Hf substituting for Ti (site 2 of 3) in monoclinic MgTi5Ni6 in C2/m (1 in every 10 substituted) was studied in DFT-PBEsol, where its density of states within about 0.4 eV of the Fermi level equals 1.013 states/eV per atom. The (101) facet of tetragonal Nb2Si in I4/mcm (slab thickness = 3.9 Å) was studied in r²SCAN+SOC (remark: doubtful: it includes the strain energy of another functional's geometry), where its surface energy equals 2.34 J/m2. monoclinic YLuSc2InN5 in C2 was studied in DFT-HSE06, where its density equals 7.060 g/cm³, its mean distance to the nearest neighbour equals 2.283 Å, its lattice constant a equals 5.682 Å, its lattice constant b equals 16.56 Å, its lattice constant c equals 5.714 Å and its β of the conventional cell equals 109.5 °. Sn substituting for In in tetragonal Nb3In in P4/mmm (1 in every 8 substituted) was studied in r²SCAN+SOC, where its density of states within about 0.4 eV of the Fermi level equals 0.624 states/eV per atom. Pt substituting for Ru in tetragonal Sc4RuAg in P4/mmm (1 in every 4 substituted) was studied in DFT-r2SCAN, where its substitution energy equals -1.03 eV. monoclinic Y4GaAu3 in Cm was studied in DFT-PBEsol, where its density of states within about 0.4 eV of the Fermi level equals 0.735 states/eV per atom. scheelite-type strontium chromate(VI) was studied in MS1 (remark: doubtful: it includes the strain energy of another functional's geometry), where its energy of formation equals -2.35 eV/atom. Measurements on SrCrO4 (monoclinic, P21/c) find a formation enthalpy of -1435 kJ/mol. Within vdW-DF3-opt1, TaWMo4RuIr in Pmm2 is found to have a volume of 15.5 Å³/atom. Within DFT (LDA), hexagonal V5P3 in P6_3/mcm is found to have a density of states within about 0.4 eV of the Fermi level of 0.915 states/eV per atom. Se substituting for N in tetragonal TaMoN in P4/nmm (dopant: Se, 12.5%) was studied in DFT-PBEsol, where its density of states within about 0.4 eV of the Fermi level equals 0.290 states/eV per atom. Within HSEsol, Ba3LiZn2Cd3Ga6 in C2 is found to have a computed band gap of 0.00 eV. The (100) facet of orthorhombic Al3As2Sb in Pmn2_1 (slab thickness = 12.4 Å) was studied in sX-LDA, where its ionization energy equals 5.67 eV. Within DFT-HSE06, the (110) surface of Ga3As2Sb in Cmc21 (4.0 Å film) is found to have an electron affinity of 3.42 eV. Within DFT-r2SCAN, rhombohedral Sc4Rh2NiGa in R-3m is found to have an energy of formation of -0.80 eV/atom. Within PET-MAD-S 1.6 (machine-learned potential), the (11-20) facet of rhombohedral Na4CdAs2 in R-3m (slab thickness = 10.2 Å) is found to have a surface energy of 0.39 J/m2. Within DFT-HSE06, P substituting for O in scheelite-type yttrium vanadate (1 in every 16 substituted) is found to have a lattice constant a of 5.100 Å, a lattice constant c of 11.52 Å, a mean distance from the doped site to its nearest neighbour of 2.166 Å and a change in volume per atom of 6.132 %.